Sc3Co2RhPt6 (C2/m, No. 12) | HISS | calculated electronic band gap 0.00 eV